compound  case  functional  remark  result
a free-standing (110) film of 8 cation layers cut from tetragonal (P42/nmc) Hf0.5Zr0.5O2  indexed on a 3.6 × 3.6 × 5.2 Å cell, Hf and Zr in alternate planes, with 2 × (O replaced by 2 F) on each face per 26 Å² cell  r2SCAN+rVV10  not checked against measurements; it may have no barrier to the lower form; only metastable  effective coordination number (ECoN) of cation layer 7 from the higher-vacuum-level surface 6.6; effective coordination number (ECoN) of cation layer 8 from the higher-vacuum-level surface 6.9
polar o-phase (Pca21) HfO₂ (101) film with 8 layers of metal ions and vacuum on both sides  polar along c, added OH⁻/H⁺ ion pairs at 1 per 36 Å² cell, anion on the positive face and cation on the negative  r2SCAN+rVV10  not checked against measurements  effective coordination number in cation layer 7, counted from the positively polarized surface 6.5; effective coordination number in cation layer 8, counted from the positively polarized surface 5.1